Computed values

| Formula | Space group | System | Functional | Remark | Result |
|---|---|---|---|---|---|
| MgTiPtPd | F-43m | neutral platinum on the magnesium site, 32-atom supercell, elemental reference states | DFT-HSE06 | doubtful: it includes the strain energy of another functional's geometry | energy of formation 0.19 eV |
| YAsS | Pnma | selenium incorporated on the sulfur sublattice, 1 out of 16 | DFT-HSE06 | - | calculated largest E_g near the Fermi energy 0.316 eV; calculated E_LUMO − E_HOMO 0.316 eV |